Calculated properties

MgZn$_{4}$Te$_{4}$Se (No. 160) was studied in HSE06+D3, where its magnetic moment equals 0.00 μ_B/atom.

Cd$_{3}$TeO$_{5}$ (No. 4) was studied in r2SCAN+rVV10, where its magnetic moment equals 0.00 μ_B/atom.

Within r2SCAN meta-GGA, ErVGe (No. 129) (remark: 4f moments left out) is found to have a magnetic moment of 0.21 μ_B/atom.

Within r2SCAN+rVV10, LaBiO$_{2}$ (No. 11) is found to have a magnetic moment of 0.00 μ_B/atom.

PbPd$_{2}$TiO$_{5}$ (No. 65) was studied in r2SCAN meta-GGA, where its magnetic moment equals 0.00 μ_B/atom.

BaYAuTeSe$_{2}$ (No. 63) was studied in r2SCAN+rVV10, where its magnetic moment equals 0.00 μ_B/atom.

Within r2SCAN+rVV10, ScIrSbTe5 (C2/m) is found to have a magnetic moment of 0.00 μ_B/atom.

Within r2SCAN+U, NiV$_{2}$O$_{5}$ (No. 15) is found to have a magnetic moment of 0.00 μ_B/atom.